a-InGaZnO$_{4}$ obtained at a quenching rate of 270 K ps⁻¹, O atom (bonded to 1 In, 1 Ga and 1 Zn; 3.73 Å from the defect) at interstitial H (charge -1; as a hydroxyl; nearest metals Zn at 2.5 Å, In at 2.5 Å, In at 2.7 Å, Zn at 2.7 Å and Zn at 2.8 Å) / DFT-r2SCAN (remark: such values missed their lab check; a learned potential made the glass; the structure isn't a minimum in HSE06; it may ionize in a larger cell; metals trap two of the electrons, and in HSE06 such forms are almost never as stable as charge +1; includes a lasting rearrangement of the glass) / ¹⁷O C_Q: 4.74 MHz / EFG asymmetry parameter η: 0.65
a-InGaO (In:Ga = 3:1), O atom (bonded to 2 In and 1 Ga at 1.87 to 2.12 Å) (the higher in coupling of 2 such), no defects, quench #1 / LAK on r2SCAN geometries (remark: such values missed their lab check; a learned potential made the glass) / ¹⁷O C_Q: 5.26 MHz
a-InZnO (In:Zn = 1:1), O atom (bonded to 2 In and 1 Zn; 2.84 Å from the defect) at interstitial H (charge -1; as H on metal; nearest metals Zn at 1.7 Å, In at 1.8 Å, In at 3.1 Å, Zn at 3.1 Å and In at 3.3 Å) / DFT-r2SCAN (remark: such values missed their lab check; a learned potential made the glass; usually not the lowest form at this charge; includes a lasting rearrangement of the glass) / ¹⁷O C_Q: 5.58 MHz / EFG asymmetry parameter η: 0.66
a-GaZnO (Ga:Zn = 5:1), O atom (bonded to 3 Ga; 3.10 Å from the defect) at an O vacancy holding two H (charge 0; as two H on metals; the missing O was bonded to 3 Ga; nearest metals Ga at 1.6 Å, Ga at 2.0 Å, Ga at 2.1 Å, Ga at 3.5 Å and Ga at 3.5 Å) / LAK on r2SCAN geometries (remark: such values missed their lab check; a learned potential made the glass) / ¹⁷O C_Q: 4.02 MHz
amorphous In-Ga-Zn oxide (In:Ga:Zn = 4:2:3), O atom (bonded to 2 In and 2 Ga at 1.88 to 2.44 Å), defect-free, quenched sample 5 / r2SCAN with semicore states (remark: such values missed their lab check; a learned potential made the glass) / ¹⁷O C_Q: 4.66 MHz
amorphous oxide with a metal composition of In:Ga:Zn = 3:1:1, O atom (bonded to 3 In and 1 Zn; 3.62 Å from the defect) at an O vacancy (charge 0; the missing O was bonded to 2 In and 2 Zn; nearest metals In at 1.8 Å, Zn at 2.0 Å, Zn at 2.1 Å, In at 2.4 Å and Zn at 3.2 Å) / LAK on r2SCAN geometries (remark: such values missed their lab check; a learned potential made the glass) / ¹⁷O C_Q: 1.77 MHz
amorphous Ga$_{2}$O$_{3}$, O atom (neighbours Ga at 1.83 Å (which has 4 O), Ga at 1.85 Å (4 O), Ga at 2.10 Å (5 O); 3.38 Å from the defect) at an O vacancy holding one H (charge +1; as H on metal; the missing O was bonded to 3 Ga; nearest metals Ga at 1.8 Å, Ga at 1.9 Å, Ga at 2.4 Å, Ga at 3.3 Å and Ga at 3.6 Å) / LAK on r2SCAN geometries (remark: such values missed their lab check; a learned potential made the glass) / ¹⁷O C_Q: 4.54 MHz / EFG asymmetry parameter η: 0.44
amorphous oxide with a metal composition of In:Ga:Zn = 3:1:2, O atom (bonded to 3 In at 2.03 to 2.09 Å), no defects, quench #3 / HSE06 on r2SCAN geometries (remark: such values missed their lab check; a learned potential made the glass) / ¹⁷O C_Q: 4.76 MHz